Computed values

r²SCAN+rVV10 gives In0.32Zn0.3Zr0.23Hf0.15O1.54 glass (remark: a learned potential made the glass) a density of 6.72 g/cm³.
r²SCAN predicts that amorphous W64B36 (remark: a learned potential made the glass) has a Kubo-Greenwood resistivity at 300 K of 169 μΩ cm.
r²SCAN+rVV10 gives Si–N glass (45 at.% Si and 55 at.% N, 3.076 g/cc) (remark: a learned potential made the glass; this method failed its lab check; its conductivities tend to be low) a Allen-Feldman thermal conductivity (100 K) of 0.525 W/(m K), a Allen-Feldman thermal conductivity (150 K) of 0.873 W/(m K), a Allen-Feldman thermal conductivity (200 K) of 1.14 W/(m K), a Allen-Feldman thermal conductivity (250 K) of 1.35 W/(m K), a Allen-Feldman thermal conductivity (400 K) of 1.69 W/(m K) and a Allen-Feldman thermal conductivity (500 K) of 1.81 W/(m K).
r²SCAN+rVV10 gives amorphous Si59Al33Li8 oxide (remark: a learned potential made the glass; the cells have voids; this method failed its lab check; its conductivities tend to be low) a Allen-Feldman thermal conductivity (100 K) of 0.475 W/(m K), a Allen-Feldman thermal conductivity (150 K) of 0.683 W/(m K), a Allen-Feldman thermal conductivity (200 K) of 0.830 W/(m K), a Allen-Feldman thermal conductivity (250 K) of 0.937 W/(m K), a Allen-Feldman thermal conductivity (400 K) of 1.12 W/(m K) and a Allen-Feldman thermal conductivity (500 K) of 1.19 W/(m K).